First-principles data

Compound	Symmetry	Method	Result
Na2Ga2Te3Se	C2	r2SCAN+rVV10	hole effective mass at 6 degrees from the direction perpendicular to the bc plane 0.32 mₑ; hole effective mass at 6 degrees from the crystallographic c direction 0.84 mₑ; hole effective mass along b 0.91 mₑ
Ra$_{2}$H$_{2}$Po	No. 139	r2SCAN+rVV10	valence-band hole effective mass within the ab plane 0.96 mₑ; hole effective mass along c 26 mₑ
KCrP2S7	C2	DFT-r2SCAN	hole effective mass along a direction 8° from [101] 2.1 mₑ; hole effective mass along a direction 24° from [10$\bar{1}$] 6.1 mₑ; hole effective mass along b 16 mₑ
Ga$_{7}$Li$_{2}$	No. 8	DFT-r2SCAN	hole effective mass along b 0.10 mₑ; hole effective mass at 6° from the normal to the ab plane 0.26 mₑ; m$_{h}$* (6° from a) 0.72 mₑ
Sr3Lu2O5Br2	I4/mmm	DFT-r2SCAN	valence-band hole effective mass within the ab plane 1.2 mₑ
CrNa$_{3}$H$_{7}$	No. 8	DFT-r2SCAN	hole effective mass at 15° from the normal to the ab plane 16 mₑ; m$_{h}$* (15° from a) 21 mₑ
(NO)(IF5)(NO3)	P-1	r2SCAN+rVV10	m$_{h}$* (2° from b) 6.7 mₑ; m$_{h}$* (4° from a) 48 mₑ
Lu2S3	R-3c	DFT-r2SCAN	valence-band hole effective mass within the ab plane 1.0 mₑ; hole effective mass along c 1.1 mₑ
YBi2S4Cl	C2/m	r2SCAN+rVV10	hole effective mass at 14 degrees from the direction perpendicular to the bc plane 0.71 mₑ; hole effective mass along b 0.89 mₑ; hole effective mass at 14 degrees from the crystallographic c direction 2.7 mₑ
VAg$_{5}$O$_{4}$F$_{2}$	No. 38	DFT-r2SCAN	hole effective mass along c 1.6 mₑ; hole effective mass along the a axis 1.7 mₑ; hole effective mass along b 33 mₑ
CdThV2O8	I-4m2	DFT-r2SCAN	valence-band hole effective mass within the ab plane 4.2 mₑ; hole effective mass along c 7.2 mₑ
C$_{6}$H$_{4}$Cl$_{2}$N$_{2}$O	No. 15	r2SCAN+rVV10	hole effective mass along b 1.9 mₑ; m$_{h}$* (16° from a) 36 mₑ